We ran r²SCAN+rVV10 on a free-standing (010) film of 6 cation layers cut from antipolar orthorhombic (Pbca) ZrO2 (indexed on a 10.1 × 5.3 × 5.1 Å cell, at -1.5% biaxial strain, bare) (remark: not checked against measurements; the k-mesh can miss a band edge) and found that its ionisation energy I (mean of top and bottom faces) is 7.63 eV, its χ (mean of both faces) is 3.81 eV and its theoretical band-gap energy (counting any surface states) is 3.82 eV.
We ran r²SCAN+rVV10 on a free-standing (-111) film of 5 cation layers cut from monoclinic (P21/c) HfO2 (with 1 HF taken up on each face per 44 Å² cell) (remark: the same calculation in HSE06 missed its lab check; sensitive to the arrangement of H; the k-mesh can miss a band edge) and found that its depth of the bulk valence band maximum below the higher of the two surface vacuum levels is 7.59 eV and its ionisation potential from the bulk valence band maximum at the lower-vacuum-level face is 6.87 eV.
When a freestanding (010)-oriented Hf0.5Zr0.5O2 thin film 6 cation layers thick, cut from the ferroelectric orthorhombic Pca2_1 phase (c is the polar axis, cation planes alternate between Hf and Zr, in-plane strain +1.5% (biaxial), nothing adsorbed) is calculated with one-shot HSE06 on r²SCAN+rVV10 orbitals and geometries (remark: not checked against measurements; it may have no barrier to the lower form; only metastable; the k-mesh can miss a band edge), the ionisation energy I (mean of top and bottom faces) is 8.14 eV, the χ (mean of both faces) is 2.90 eV and the theoretical band-gap energy (counting any surface states) is 5.25 eV.